Calculated properties

Formula, Space group, Case, Method, Result
Al2MgN4Si, I-42m, -, "HSE06, on the structure from r2SCAN, of the electrons alone, at long wavelengths", optical birefringence from the HSE06 hybrid functional 0.033; n (HSE06) 2.036
Be4MgNi5, P4/mmm, -, "r2SCAN, from the Fermi surface", ⟨ωp⟩ 5.57 eV
monoclinic O3RbTa, -, -, r2SCAN, modulus of elasticity in shear 29 GPa; Young modulus 78 GPa
O6Si2Zr, C2/c, -, "HSE06, of the electrons alone, at long wavelengths", Δn 0.054; n 1.695
BBrMg2N2, C2/c, (001) surface plane, r2SCAN, surface energy per unit area 0.58 J/m^2
Ag3As2K2Rb, R-3m, -, r2SCAN+rVV10, "phonon thermal conductivity κph in the direction where it is highest, from the Boltzmann equation with r2SCAN at 300 K 1.22 W/(m K)"
AlIn2N3, Cmc21, -, "HSE06, on the structure from r2SCANh", high-frequency dielectric constant (HSE06) 5.61
BeHg2Te3, Imm2, -, TASK, TASK-calculated energy separation between the lowest direct gap and the fundamental gap 0.00 eV
ordered AgGaTe1.5Se0.5, C2, temperature: 450, Boltzmann equation in r2SCAN+rVV10, "Tr(κL)/3 at 450 K from DFT (r2SCAN) and the Boltzmann transport equation 0.67 W/(m K); minimum over directions of the lattice thermal conductivity κl at 450 K from r2SCAN Boltzmann transport 0.62 W/(m K); κph anisotropy ratio (max/min, 450 K, r2SCAN-BTE) 1.14; mean fractional phonon linewidth at T = 450 K from r²SCAN Boltzmann transport calculations 6.71 %; proportion of κL due to wave-like phonon tunnelling at 450 K (Boltzmann equation, r2SCAN) 17.48 %"
NSc3Se3, Pnma, -, HSE06, theoretical lowest direct bandgap 1.80 eV; theoretical Eg^SOC 1.69 eV; crystallographic density Dx 4.61 g/cm3; energy above the convex hull of competing phases 104 meV per atom
Li8CeO6, R-3, (0001) surface, r2SCAN, valence band maximum below the vacuum level 4.18 eV
hexagonal Al2CaO4, -, "temperature: 300, mass of: Ca, mass: 87.6", "Boltzmann equation in r2SCAN, with Ca's mass set to 87.6", "directionally averaged κL at 300 K from the r2SCAN phonon BTE with one element's mass altered 2.02 W/(m K); orientationally averaged lattice thermal conductivity κl at 300 K with monoisotopic elements and mass substitution on one species (Peierls–Boltzmann equation, r2SCAN) 2.05 W/(m K); average phonon linewidth-to-frequency ratio at 300 K from the r2SCAN Boltzmann transport equation with the mass of one element modified 2.22 %; share of κ_lat due to interband phonon tunnelling at 300 K (r2SCAN, Boltzmann equation, mass substitution on one element) 33.70 %; four-phonon contribution to the total scattering rate of heat-carrying phonons at 300 K with one element's mass modified (BTE, r2SCAN) 14.1 %; phonon mean free path at 50% cumulative lattice thermal conductivity at 300 K (BTE, r2SCAN, one element's mass changed) 11.6 nm"